First-principles data

formula & case & theory & remark & result \\
\hline
OH-terminated α-cristobalite SiO$_2$(101) with 4.9 single Si-OH groups per nm² & band of the rock of CH3 bonded to N (the 3rd highest in wavenumber of 4 such; 2 modes per cell) at the reacting site after the step Hf-O-H* + SiH(NMe2)3 → Hf-O-SiH(NMe2)2* + HNMe2 (earlier: HfCl4 binds at O-H and loses Cl as HCl, then H2O replaces the grafted group's Cl with OH, releasing HCl (three times)), cell covering 1.6 square nanometres & DFT (PBEsol) & such values missed their lab check in r2SCAN+rVV10; the product may have lower forms & intensity-weighted average harmonic wavenumber 1119 1/cm \\
hydroxylated monoclinic HfO2(-111), with 2.3 terminal OH and 2.3 bridging OH per nm² & band of the bend of OH bonded to two Hf (the highest in wavenumber of 4 such; one mode per cell) at the reacting site after the step O-H* + RuCp2 → O-Ru(C5H5)* + CpH, 1.3 nm² cell & DFT (PBEsol) & such values missed their lab check in r2SCAN+rVV10; the product may have lower forms & harm. freq. 1122 1/cm \\
hydroxylated α-Al$_2$O$_3$(0001) surface with 15.3 bridging OH groups per nm² & band of the Al-O stretch of O bonded to two Al and Hf (mixed with the bend of CH bonded to two C; one mode per cell) at the reacting site after the step O-H* + Hf(MeCp)2Me(OMe) → O-Hf(MeCp)2(OMe)* + CH4, cell covering 1.4 square nanometres & rev-vdW-DF2 & such values missed their lab check in r2SCAN+rVV10; the product may have lower forms & harm. freq. 724 1/cm \\
Si(110) with adsorbed H covering the rest of the surface & band of the rock of PH2 bonded to Ge (one mode per cell) at the reacting site after the step PH3(g) → PH2* + H* (at two bonded surface atoms (bare Ge and bare Ge)), cell covering 1.3 square nanometres & rev-vdW-DF2 & the product may have lower forms & harm. freq. 653 1/cm \\
β-Si3N4(0001) with 6.0 NH2 and 6.0 NH per nm² & band of the bend of CH bonded to two C (the 6th highest in wavenumber of 9 such; one mode per cell) at the reacting site after the step N-H* + SiPh(OMe)3 → N-SiPh(OMe)2* + MeOH, 1.5 nm² cell & DFT (PBEsol) & such values missed their lab check in r2SCAN+rVV10; the product may have lower forms & harm. freq. 908 1/cm \\